According to PBE, the (11-20) surface of Cd2Zn3S4Se [R3m] (4.0 Å film) has a surface energy of 0.2 J/m2.